DFT results

At the HSE06 on r2SCAN geometries level, a Ga atom (bonded to 4 O at 1.82 to 1.89 Å) (the lower in coupling of 2 such) in amorphous In-Ga-Zn oxide (In:Ga:Zn = 3:2:1) (defect-free, quenched sample 7) (remark: such values missed their lab check; a learned potential made the glass) shows a ⁷¹Ga quadrupolar coupling constant C_Q of 14.6 MHz.
At the DFT (r2SCAN) level, a Ga atom (bonded to 5 O at 1.88 to 2.06 Å) in amorphous Ga-Zn oxide (Ga:Zn = 5:1) (defect-free, quenched sample 6) (remark: such values missed their lab check; a learned potential made the glass) shows a ⁷¹Ga quadrupolar coupling constant C_Q of -5.3 MHz and an EFG asymmetry parameter η of 0.79.
According to DFT (r2SCAN), a Ga atom (bonded to 5 O at 1.86 to 2.11 Å) in amorphous oxide with a metal composition of In:Ga:Zn = 1:2:1 (sample 7, generated by quenching, no defect introduced) (remark: such values missed their lab check; a learned potential made the glass) has a ⁷¹Ga quadrupolar coupling constant C_Q of -20.9 MHz and an EFG asymmetry parameter η of 0.25.
According to LAK on r2SCAN geometries, a Ga atom (with a share of the trapped electrons; neighbours O at 1.88, 1.89 and 1.95 Å; nearest metal Ga at 2.62 Å; 1.5 Å from the defect) at an O vacancy (charge 0; the missing O was bonded to 2 Ga and 1 Zn; nearest metals Ga at 1.5 Å, Ga at 1.5 Å, Zn at 2.3 Å, Ga at 2.9 Å and Ga at 3.3 Å) in a-GaZnO (Ga:Zn = 2:1) (remark: such values missed their lab check; a learned potential made the glass) has a ⁷¹Ga quadrupolar coupling constant C_Q of 18.3 MHz and an EFG asymmetry parameter η of 0.82.
According to HSE06 on r2SCAN geometries, a Ga atom (bonded to 5 O; 2.40 Å from the defect) at interstitial H (charge +1; as a hydroxyl; nearest metals Ga at 2.4 Å, Ga at 2.4 Å, Ga at 2.7 Å, In at 3.1 Å and Ga at 3.1 Å) in amorphous oxide with a metal composition of In:Ga:Zn = 1:4:1 (remark: such values missed their lab check; a learned potential made the glass) has a ⁷¹Ga quadrupolar coupling constant C_Q of 13.4 MHz.
According to LAK on r2SCAN geometries, a Ga atom (bonded to 3 O and 2 H; to 4 O without the defect; 1.70 Å from the defect) at an O vacancy holding two H (charge 0; as two H on metals; the missing O was bonded to 2 Ga and 1 Zn; nearest metals Ga at 1.7 Å, Ga at 2.0 Å, Zn at 2.4 Å, Zn at 3.0 Å and Zn at 3.3 Å) in amorphous Ga-Zn oxide (Ga:Zn = 1:1) (remark: such values missed their lab check; a learned potential made the glass) has a ⁷¹Ga quadrupolar coupling constant C_Q of 15.0 MHz.
According to HSE06 on r2SCAN geometries, a Ga atom (bonded to 4 O; 2.82 Å from the defect) at interstitial H (charge -1; as a hydroxyl; nearest metals Ga at 2.3 Å, Zn at 2.4 Å, Zn at 2.7 Å, In at 2.8 Å and Ga at 2.8 Å) in amorphous In-Ga-Zn oxide (In:Ga:Zn = 1:3:2) (remark: such values missed their lab check; a learned potential made the glass; metals trap two of the electrons, and in HSE06 such forms are almost never as stable as charge +1; includes a lasting rearrangement of the glass) has a ⁷¹Ga quadrupolar coupling constant C_Q of -10.5 MHz.
According to DFT (r2SCAN), a Ga atom (bonded to 5 O; 3.34 Å from the defect) at an O vacancy holding one H (charge -1; as H on metal; the missing O was bonded to 2 In and 1 Ga; nearest metals Ga at 1.6 Å, In at 2.4 Å, In at 2.5 Å, Ga at 3.2 Å and Ga at 3.4 Å) in amorphous In-Ga oxide (In:Ga = 1:2) (remark: such values missed their lab check; a learned potential made the glass; metals trap two of the electrons, and in HSE06 such forms are almost never as stable as charge +1; includes a lasting rearrangement of the glass) has a ⁷¹Ga quadrupolar coupling constant C_Q of 19.9 MHz and an EFG asymmetry parameter η of 0.85.
According to HSE06 on r2SCAN geometries, a Ga atom (bonded to 4 O; 2.84 Å from the defect) at interstitial H (charge -1; as a hydroxyl; nearest metals Ga at 2.3 Å, Zn at 2.6 Å, In at 2.7 Å, Ga at 2.8 Å and In at 2.8 Å) in amorphous oxide with a metal composition of In:Ga:Zn = 3:1:2 (remark: such values missed their lab check; a learned potential made the glass; it may ionize in a larger cell; metals trap two of the electrons, and in HSE06 such forms are almost never as stable as charge +1) has a ⁷¹Ga quadrupolar coupling constant C_Q of 18.4 MHz.
According to HSE06 on r2SCAN geometries, a Ga atom (bonded to 4 O at 1.80 to 1.92 Å) in a-InGaO (In:Ga = 2:1) (sample 7, generated by quenching, no defect introduced) (remark: such values missed their lab check; a learned potential made the glass) has a ⁷¹Ga quadrupolar coupling constant C_Q of -14.7 MHz.
According to LAK on r2SCAN geometries, a Ga atom (bonded to 4 O; 3.73 Å from the defect) at interstitial H (charge +1; as a hydroxyl; nearest metals Zn at 2.4 Å, In at 2.6 Å, In at 2.7 Å, In at 2.8 Å and In at 3.4 Å) in amorphous oxide with a metal composition of In:Ga:Zn = 3:1:1 (remark: such values missed their lab check; a learned potential made the glass) has a ⁷¹Ga quadrupolar coupling constant C_Q of -16.9 MHz.
According to HSE06 on r2SCAN geometries, a Ga atom (bonded to 5 O; 3.92 Å from the defect) at an O vacancy holding one H (charge -1; as H on metal; the missing O was bonded to 3 In and 1 Zn; nearest metals In at 1.7 Å, Zn at 1.7 Å, In at 2.1 Å, In at 2.5 Å and Ga at 3.6 Å) in a-InGaZnO4 (remark: such values missed their lab check; a learned potential made the glass; it may ionize in a larger cell; metals trap two of the electrons, and in HSE06 such forms are almost never as stable as charge +1) has a ⁷¹Ga quadrupolar coupling constant C_Q of -13.7 MHz.